crystal, system, theory, remark, result
bare Al(111) surface, "surface Al atom (bonded to 6 Al, and to F of the adsorbate; 0.3 Å above the adsorbate-free surface's top heavy atom) beside reacted MoF6 (split into F4Mo (on Al) and 2 × F (on Al)), 0.91 nm⁻² coverage", PBEsol ΔSCF on r2SCAN+rVV10 geometries, "its lab check passed, but had no case like this; other products may be lower", BE(Al 2p3/2) relative to the Fermi edge with single-line experimental calibration 72.88 eV; Al 2p3/2 core-level shift with respect to the substrate line 0.24 eV
bare Pt(111) surface, "Al atom (in CH3Al; bonded to C, and to 3 Pt of the surface) of reacted AlMe3 (split into CH3Al (on Pt) and 2 × CH3 (on Pt)), 0.94 nm⁻² coverage", PBEsol ΔSCF on r2SCAN+rVV10 geometries, "its lab check passed, but had no case like this; its calibration, in a metal, may not carry over; other products may be lower", BE(Al 2p3/2) relative to the Fermi edge with single-line experimental calibration 72.42 eV
bare non-crystalline Al2O3, "surface Al atom (bonded to 4 O, and to Cl of the adsorbate; 1.0 Å below the adsorbate-free surface's top heavy atom) beside intact adsorbed BCl3, 0.90 nm⁻² coverage", HSE06 ΔSCF on r2SCAN+rVV10 geometries, "its lab check passed, but had no case like this; one small patch, and a learned potential made the glass; its calibration, in a metal, may not carry over; at best metastable, as a reacted form is lower; a bond of the surface opens", "EB(Al 2p3/2) (adsorbate-free surface E_vac = 0, calibrated to one experimental line) 80.91 eV"
clean AlN(10-10) slab, "surface Al atom (bonded to 3 N, and to I of the adsorbate; level with the adsorbate-free surface's top heavy atom) beside intact adsorbed SiH2I2, 1.08 nm⁻² coverage", r2SCAN ΔSCF on r2SCAN+rVV10 geometries, "its lab check passed, but had no case like this; its calibration, in a metal, may not carry over; at best metastable, as a reacted form is lower", "EB(Al 2p3/2) (adsorbate-free surface E_vac = 0, calibrated to one experimental line) 77.96 eV"